First-principles data

Lu2PtZn (Fm-3m) was studied in DFT (r2SCAN), where its resistivity at 300 K of a square wire 8 nm wide in r2SCAN equals 33.8 μΩ cm.
CoYBN (P4/nmm, #129) was studied in DFT (r2SCAN), where its resistivity at 300 K of a square wire 8 nm wide in r2SCAN equals 52.4 μΩ cm.
B2 iron monosilicide was studied in DFT (r2SCAN), where its resistivity at 300 K of a square wire 8 nm wide in r2SCAN equals 85.8 μΩ cm.
Ag2CaSi2 (I4/mmm, #139) was studied in DFT (r2SCAN), where its resistivity at 300 K of a square wire 8 nm wide in r2SCAN equals 19.7 μΩ cm.
Within DFT (r2SCAN), ReNb3 (P4/mmm, #123) is found to have a resistivity at 300 K of a square wire 8 nm wide in r2SCAN of 15.0 μΩ cm.
Within DFT (r2SCAN), full-Heusler GaVRu2 is found to have a resistivity at 300 K of a square wire 8 nm wide in r2SCAN of 70.7 μΩ cm.
Within DFT (r2SCAN), Heusler InZrNi2 is found to have a resistivity at 300 K of a square wire 8 nm wide in r2SCAN of 52.9 μΩ cm.
Within DFT (r2SCAN), zirconium monophosphide (R3m, #160) is found to have a resistivity at 300 K of a square wire 8 nm wide in r2SCAN of 67.9 μΩ cm.
TaPt2 (Immm) was studied in DFT (r2SCAN), where its resistivity at 300 K of a square wire 8 nm wide in r2SCAN equals 13.2 μΩ cm.
MgLi5Si2 (P-4m2, #115) was studied in DFT (r2SCAN), where its resistivity at 300 K of a square wire 8 nm wide in r2SCAN equals 35.0 μΩ cm.
In5PtLa3 (P-62m, #189) was studied in DFT (r2SCAN), where its resistivity at 300 K of a square wire 8 nm wide in r2SCAN equals 118.3 μΩ cm.
Within DFT (r2SCAN), Al2Sr (Imma, #74) is found to have a resistivity at 300 K of a square wire 8 nm wide in r2SCAN of 42.0 μΩ cm.
Within DFT (r2SCAN), Sc2NS (R-3m, #166) is found to have a resistivity at 300 K of a square wire 8 nm wide in r2SCAN of 36.3 μΩ cm and a product of density and phonon-limited resistivity at 300 K of 101.5 μΩ cm g/cm³.
Within DFT (r2SCAN), La3SiBr3 (Pm-3m, #221) is found to have a resistivity at 300 K of a square wire 8 nm wide in r2SCAN of 68.6 μΩ cm.
Within DFT (r2SCAN), Ga2ZrMg (P4/mmm, #123) is found to have a resistivity at 300 K of a square wire 8 nm wide in r2SCAN of 26.0 μΩ cm.
Within DFT (r2SCAN), Li2PtAu (P4/mmm) is found to have a resistivity at 300 K of a square wire 8 nm wide in r2SCAN of 12.0 μΩ cm.
Zr3Th2B10 (P6/mmm, #191) was studied in DFT (r2SCAN), where its resistivity at 300 K of a square wire 8 nm wide in r2SCAN equals 42.0 μΩ cm.
Within DFT (r2SCAN), Al2NiLi (Fm-3m, #225) is found to have a resistivity at 300 K of a square wire 8 nm wide in r2SCAN of 14.0 μΩ cm.
Within DFT (r2SCAN), PtLiH2 (P4/mmm, #123) is found to have a resistivity at 300 K of a square wire 8 nm wide in r2SCAN of 7.1 μΩ cm.
Within DFT (r2SCAN), Rh2MgSc (Fm-3m, #225) is found to have a resistivity at 300 K of a square wire 8 nm wide in r2SCAN of 12.1 μΩ cm.
lanthanum dibromide (I4/mmm, #139) was studied in DFT (r2SCAN), where its resistivity at 300 K of a square wire 8 nm wide in r2SCAN equals 44.4 μΩ cm.
Within DFT (r2SCAN), Sn2MgLa2 (P4/mbm, #127) is found to have a resistivity at 300 K of a square wire 8 nm wide in r2SCAN of 86.1 μΩ cm.
AlCu3 (P63/mmc, #194) was studied in DFT (r2SCAN), where its resistivity at 300 K of a square wire 8 nm wide in r2SCAN equals 11.6 μΩ cm.
Li2PdAl (F-43m) was studied in DFT (r2SCAN), where its resistivity at 300 K of a square wire 8 nm wide in r2SCAN equals 18.9 μΩ cm.
Lu2IrH2 (I4/mmm) was studied in DFT (r2SCAN), where its resistivity at 300 K of a square wire 8 nm wide in r2SCAN equals 26.5 μΩ cm.
Within DFT (r2SCAN), Ga3CuLa (I4mm, #107) is found to have a resistivity at 300 K of a square wire 8 nm wide in r2SCAN of 39.9 μΩ cm.
Sn4Co4Pa3Th (P-43m, #215) was studied in DFT (r2SCAN), where its resistivity at 300 K of a square wire 8 nm wide in r2SCAN equals 243.4 μΩ cm.
PtBa2 (P-3m1, #164) was studied in DFT (r2SCAN), where its resistivity at 300 K of a square wire 8 nm wide in r2SCAN equals 53.5 μΩ cm.
PbPdK (P21/m, #11) was studied in DFT (r2SCAN), where its resistivity at 300 K of a square wire 8 nm wide in r2SCAN equals 53.7 μΩ cm.
Within DFT (r2SCAN), TiBeSi (P-6m2) is found to have a resistivity at 300 K of a square wire 8 nm wide in r2SCAN of 31.5 μΩ cm.
Within DFT (r2SCAN), Be4ScP4 (P-3m1, #164) is found to have a resistivity at 300 K of a square wire 8 nm wide in r2SCAN of 57.6 μΩ cm.
Within DFT (r2SCAN), TiNbMo4 (P4/mmm) is found to have a resistivity at 300 K of a square wire 8 nm wide in r2SCAN of 14.9 μΩ cm.